Simulation summary

crystal; symmetry; system; functional; remark; surface energy σ [J/m²]
trigonal TaMo5; #164; (10-10) face, 11.6 Å film; HSEsol+SOC; doubtful: it includes the strain energy of another functional's geometry; 3.58
tetragonal SrCuSF; #129; (100) face, 17.5 Å film; PET-MAD-S 1.6 (machine-learned potential); -; 0.71
zinc-blende ZnPo; -; (110) face, 11.1 Å film; PBEsol; -; 0.27
cubic Ba2As; #225; (110) face, 13.6 Å film; MACE-MPA-0 (machine-learned potential); -; 0.31
AuBiTe; P213; (001) surface, 3.4 Å film; HSE12s; doubtful: it includes the strain energy of another functional's geometry; 0.13
tetragonal Sc2TiAs3; #139; (110) face, 5.3 Å film; PBEsol; -; 0.74
hexagonal FrLuS2; #194; (11-20) face, 9.9 Å film; r2SCAN+SOC; doubtful: it includes the strain energy of another functional's geometry; 0.54
PtPd6Ag2; C2/m; (100) surface, 16.6 Å film; TM; doubtful: it includes the strain energy of another functional's geometry; 1.92
tetragonal BeCu2Br4; #121; (100) face, 11.2 Å film; SCAN+rVV10; doubtful: it includes the strain energy of another functional's geometry; 0.23
orthorhombic Pt5In; #65; (010) face, 11.9 Å film; PET-OMAD-S (machine-learned potential); -; 2.05
rhombohedral Sc4Pd2NiZn; #166; (11-20) face, 4.6 Å film; PBEsol; -; 1.30
orthorhombic RuSn4; #68; (110) face, 5.5 Å film; PET-OMAD-S (machine-learned potential); -; 0.59
tetragonal Cu5Al2Si; #139; (100) face, 9.4 Å film; HSE06; doubtful: it includes the strain energy of another functional's geometry; 1.29
BaCuAs; I41md; (100) surface, 11.0 Å film; PET-OMat-S+D3(BJ) (machine-learned potential); -; 1.05
monoclinic aluminium antimonide; #8; (010) face, 8.0 Å film; PET-MAD-S 1.6 (machine-learned potential); -; 0.11
In2ZrCl6; C2/m; (001) surface, 17.2 Å film; SOGGA; doubtful: it includes the strain energy of another functional's geometry; 0.02
trigonal SrAg2Te2; #164; (10-11) face, 7.1 Å film; r2SCAN+SOC; doubtful: it includes the strain energy of another functional's geometry; 0.21
tetragonal Li2TlAsS4; #121; (100) face, 6.6 Å film; rev-vdW-DF2; doubtful: it includes the strain energy of another functional's geometry; 0.39
tetragonal MnFe2Ni; #139; (100) face, 6.9 Å film; MEAM (force field); -; 2.07
RhAuCu2; P4/mmm; (110) surface, 7.8 Å film; LDA; doubtful: it includes the strain energy of another functional's geometry; 2.04
orthorhombic LiHTe; #26; (110) face, 7.4 Å film; r2SCAN+D4; doubtful: it includes the strain energy of another functional's geometry; 0.20
monoclinic Ti8C3N2; #12; (110) face, 5.1 Å film; GAM; doubtful: it includes the strain energy of another functional's geometry; 2.32
ZrCoGe; Pnma; (010) surface, 9.7 Å film; HSE06; doubtful: it includes the strain energy of another functional's geometry; 2.36
orthorhombic Pt4Pd3; #71; (100) face, 6.9 Å film; LDA; doubtful: it includes the strain energy of another functional's geometry; 2.55